Calculated properties

| Crystal | Symmetry | System | Functional | Remark | Result |
|---|---|---|---|---|---|
| single He atom inserted into amorphous Ti$_{35}$Si$_{22}$N$_{43}$ | - | in one cell, at the most stable site, with nearby atoms N 2.62, N 2.73, Si 2.91, Ti 3.01, Ti 3.07, Ti 3.52, Ti 3.65 Å away | r2SCAN | a lowest site has an imaginary mode, so a lower one may exist; a learned potential made the glass | Bader charge of He -0.04 e; rough partial volume of He 1.7 Å³; largest displacement of a host atom (one of Si) 0.73 Å |
| iridium dioxide | P4$_2$/mnm | migration of the He interstitial, at the highest saddle for diffusion in three dimensions, He next to 4 O and 3 Ir | r2SCAN | - | Bader charge of He -0.05 e; Bader volume of He 3.4 Å³ |
| titanium aluminide | P4/mmm | one He atom captured by the Al monovacancy, He next to 5 Ti and 7 Al, one Ti atom moved from its own site to a site of Al | r2SCAN | run without spin, though r2SCAN would give the crystal moments | Bader charge of He -0.11 e; Bader volume of He 6.4 Å³ |